Simulation summary

We ran HSE06 on r2SCAN geometries on a Ga atom (bonded to 4 O; 3.70 Å from the defect) at an O vacancy holding one H (charge -1; as H on metal; the missing O was bonded to 2 In and 1 Zn; nearest metals Zn at 1.7 Å, In at 1.7 Å, In at 2.3 Å, Zn at 3.2 Å and In at 3.3 Å) in low-density non-crystalline InGaZnO4 (mass density 5.53 g/cm³) (remark: such values missed their lab check; a learned potential made the glass; metals trap two of the electrons, and in HSE06 such forms are almost never as stable as charge +1) and found that its quadrupole coupling C_Q of ⁷¹Ga is -18.5 MHz.